First-principles data

Q: What does binary-encounter-Bethe (BEB) theory on Hartree-Fock orbitals with an ωB97M-V threshold give for gaseous TiCl(NH2)2 (name: diamidochlorotitanium) (remark: not checked against measurements)?
A: The electron-impact ionisation rate coefficient for Maxwellian electrons at kT = 2 eV is 3.5e-16 m³/s, the electron-impact ionisation rate coefficient for Maxwellian electrons at kT = 3 eV is 2.6e-15 m³/s and the electron-impact ionisation rate coefficient for Maxwellian electrons at kT = 5 eV is 1.6e-14 m³/s.

Q: What does binary-encounter-Bethe (BEB) theory on G0W0 levels//ωB97X-D3(BJ) give for gaseous CHFClBr (name: bromochlorofluoromethane) (remark: not checked against measurements)?
A: The electron-impact ionisation rate coefficient for Maxwellian electrons at kT = 2 eV is 1.8e-16 m³/s, the electron-impact ionisation rate coefficient for Maxwellian electrons at kT = 3 eV is 1.8e-15 m³/s, the electron-impact ionisation rate coefficient for Maxwellian electrons at kT = 5 eV is 1.3e-14 m³/s and the electron-impact ionisation rate coefficient for Maxwellian electrons at kT = 10 eV is 6.9e-14 m³/s.